First-principles data

[r2SCAN meta-GGA] Hf2CuBeAl2 (C2/m): shear modulus = 88 GPa, Young's modulus = 217 GPa
[r2SCAN meta-GGA] LiBaSrOsO6 (F-43m): volume = 12.7 Å³/atom
[DFT (PBEsol)] Sc7Pd39BeSn8Si (Imm2): bulk modulus = 152 GPa
[r2SCAN meta-GGA] ZrAl2Ge (zirconium aluminum germanide) (I4/mmm): shear modulus = 72 GPa, Young's modulus = 178 GPa
[DFT (PBEsol)] Li4Lu5Zr10N20 (lithium lutetium zirconium nitride) (C2/m): density = 7.25 g/cm³, energy above competing phases = 88 meV/atom, states at Fermi level = 0.17 per eV per atom
[r2SCAN meta-GGA] Ca15Sc(BO3)(SeO3)15 (P1), (001) surface: surface energy = 0.55 J/m2
[r2SCAN meta-GGA] Ta3Au2C2 (tantalum gold carbide) (P-3m1): density = 16.10 g/cm³, energy above competing phases = 28 meV/atom, cohesive energy = 7.00 eV/atom, states at Fermi level = 0.54 per eV per atom
[r2SCAN meta-GGA] Cr4ZrN5 (I4/m), (112) surface: work function = 3.70 eV